Computed values

Task: estimate the DFT-PBEsol result for Mg2Mn5Se2Te5 in #160 (remark: not the ground state).
Answer: volume 29.3 Å³ per atom